Task: estimate the DFT-LDA result for Al4P3As [Pmm2].
Answer: compression modulus 86 GPa

Task: estimate the MACE-MPA-0 (machine-learned potential) result for Zr3Si2O10 [C2/m].
Answer: compression modulus 77 GPa

Task: estimate the GGA-PBEsol result for In2GaAsSb2 [Imm2].
Answer: compression modulus 49 GPa

As measured, InN (wurtzite, P63mc) has a bulk modulus of 125 GPa (X-ray diffraction).
Task: estimate the GGA-PBEsol result for indium nitride [P63/mmc].
Answer: compression modulus 166 GPa

Task: estimate the EAM (force field) result for Fe5Pt2Ni4Ag [Pmm2].
Answer: compression modulus 137 GPa

Task: estimate the PET-OMat-S+D3(BJ) (machine-learned potential) result for ordered ZrI1.5Br1.5 [Pm].
Answer: compression modulus 15 GPa

Q: What does PET-OMat-S (machine-learned potential) give for Ga2AlN3 [Imm2]?
A: The compression modulus is 175 GPa.

Q: What does GGA-PBE give for NbPbS2 [P63/mmc]?
A: The compression modulus is 71 GPa.

Task: estimate the MACE-MPA-0 (machine-learned potential) result for ordered Mg0.5Zn0.5SnO3 [R3].
Answer: compression modulus 147 GPa

Q: What does PET-OMat-S (machine-learned potential) give for ordered Sc0.5Al0.5BN2 [Pm]?
A: The compression modulus is 169 GPa.

Q: What does SevenNet-l3i5 (machine-learned potential) give for Pb2HfNbO6 [I4/m]?
A: The compression modulus is 155 GPa.

Task: estimate the SevenNet-l3i5 (machine-learned potential) result for AuNi3Ag2Sn2 [Pmm2].
Answer: compression modulus 127 GPa